Calculated properties

When MgSnF$_{6}$ (space group P312) is calculated with r²SCAN (remark: doubtful), the directionally averaged hole effective mass (harmonic mean) is 3.733 m_e.